We ran r2SCAN on a V_Rb^{0} center (13-fold site) in O2Rb5RhSe (P4/mmm) (36-atom simulation cell) and found that its net spin moment of the cell is 7 μB and its largest spin moment on one atom is 1.339 μB.
When a Ta_Sn center (next to 6 Se) in HfS2Se2Sn (P3m1) (1 in every 8 substituted) is calculated with r²SCAN+rVV10 (remark: doubtful: the moment doesn't fit the electron count, so bands are partly filled on this k-mesh), the net spin moment of the cell is 0.557 μB and the largest spin moment on one atom is 0.212 μB.
When a neutral Ca-on-Li antisite (site 2 of 2) in Li2CaPbCl6 (R3) (30-atom cell) is calculated with PBEsol, the net spin moment of the cell is 1 μB and the largest spin moment on one atom is 0.311 μB.
We ran LDA on a Ca_Mo center in 2H-molybdenum(IV) selenide (P6_3/mmc) (x_Ca = 12.5%) (remark: doubtful: the moment doesn't fit the electron count, so bands are partly filled on this k-mesh) and found that its net spin moment of the cell is 1.234 μB and its largest spin moment on one atom is 0.271 μB.
When a Fe_Hg center in wurtzite-stannite Cu2HgSe4Si (1 in every 4 substituted) is calculated with N12, the net spin moment of the cell is 4 μB and the largest spin moment on one atom is 3.061 μB.
We ran r2SCAN on a H_O center in tetragonal lanthanum orthovanadate (x_H = 3.12%) and found that its net spin moment of the cell is 1 μB and its largest spin moment on one atom is 0.721 μB.
When a B_Sn center in 1T-stannic sulfide (1 in every 9 substituted) is calculated with r2SCAN, the net spin moment of the cell is 1 μB and the largest spin moment on one atom is 0.261 μB.
When Cu substituting for Zn in Sr3CoZnO6 (R-3c) (1 in 4) is calculated with r2SCAN (remark: doubtful), the net spin moment of the cell is 3 μB.
When a Cd_Ag center in AgCu4Ni3 (Pmm2) (1 in every 4 substituted) is calculated with PBEsol (remark: doubtful), the net spin moment of the cell is 0.001 μB.
When a Li_i^{0} center in AuO3Sc (Cmmm) (30-atom simulation cell) is calculated with r2SCAN, the net spin moment of the cell is 1 μB and the largest spin moment on one atom is 0.486 μB.
When a Li_i^{0} center in O6PbSrTi2 (P-1) (40-atom simulation cell) is calculated with PBEsol (remark: doubtful), the net spin moment of the cell is 0.106 μB and the largest spin moment on one atom is 0.011 μB.
We ran PBEsol on Ir substituting for Ti in ilmenite-type ZnTiO3 (R-3) (12.5% Ir) and found that its net spin moment of the cell is 1 μB and its largest spin moment on one atom is 0.458 μB.
We ran r²SCAN+D3(BJ)-ATM on a V_Al^{0} center (site 1 of 2) in Al4MgO7 (C2/c) (48-atom simulation cell) and found that its net spin moment of the cell is 3 μB and its largest spin moment on one atom is 0.802 μB.
We ran GAM on Br substituting for O (site 1 of 3) in YCrO4F (C2/m) (1 in 16) and found that its net spin moment of the cell is 1.001 μB and its largest spin moment on one atom is 1.004 μB.
When a Si_Sn center in Pd9Sn2V (P4/mmm) (1 in every 4 substituted) is calculated with r2SCAN (remark: doubtful), the net spin moment of the cell is 2.571 μB.
When a Sn_Al center in AlBBaF2O3 (P-62c) (1 in every 6 substituted) is calculated with mBEEF, the net spin moment of the cell is 1 μB and the largest spin moment on one atom is 0.382 μB.